Computed values

When CaGa3Al4 (space group P4/mmm) is calculated with r2SCAN meta-GGA, the theoretical bandgap is 0.00 eV.

When NiScON (space group P4/mmm) is calculated with HSE06 hybrid DFT, the theoretical bandgap is 2.08 eV.